Simulation summary

compound & symmetry & method & bulk modulus B_0 [GPa] \\
\hline
FMgMn5O7 & R3m, No. 160 & r2SCAN+U & 144 \\
AgMg2Pt & Fm-3m, No. 225 & DFT (r2SCAN) & 101 \\